Crystal, Space group, System, experimental value, Functional, Theoretical lowest direct bandgap [eV]
rhombohedral bismuth selenide, R-3m, uniaxial [0001] strain of -3%, "unstrained Bi2Se3 (tetradymite, R-3m): band gap = 0.27 eV (298 K)", MVS, 0.833